Calculated properties

| Crystal | System | Method | Remark | d_avg of the bonds involved in the stretching mode [angstrom] |
|---|---|---|---|---|
| α-cristobalite SiO2(101) with 4.9 single silanols per nm² | band of the O-H stretch of OH bonded to La (one mode per cell) at the reacting site before the step La-O-H* + HfCl4 → La-O-HfCl3* + HCl (earlier: LaCp3 binds at O-H and loses Cp as CpH, then H2O replaces the grafted group's Cp with OH, releasing CpH (twice)), 1.6 nm² cell | PBEsol | other bonds also changed, which the equation doesn't show | 0.968 |